We ran r2SCAN ΔSCF on r2SCAN+rVV10 geometries on a Sn atom (in C2H7O3Sn; bonded to 3 O, and to 2 O of the surface) of the adsorbed product of the step O-Sn(OMe)3* + H2O → O-Sn(OH)(OMe)2* + MeOH (earlier: Sn(OMe)4 monomer binds at O-H and loses OMe as MeOH) on hydroxylated (0001) surface of wurtzite ZnO with 5.6 bridging OH groups per nm² (adsorbed at an areal density of 0.92/nm²) (remark: its lab check passed, but had no case like this; the slab has an unscreened polarization field; the slab's own field lowers the top's lines by roughly 0.2 eV against the substrate's; its calibration, in a metal, may not carry over; the product may have lower forms) and found that its Sn 3d5/2 binding energy (referenced to the vacuum level of the adsorbate-free surface, calibrated to one measured line) is 489.73 eV.